| Crystal | Space group | Theory | Formation energy [eV atom⁻¹] |
|---|---|---|---|
| Fe2Pt3Co7 | C2/m | HSE | -0.46 |